Simulation summary

formula & symmetry & case & method & surface formation energy [J/m^2] \\
\hline
La4SiO2 & R-3m & (10-11) surface & r2SCAN+rVV10 & 0.80 \\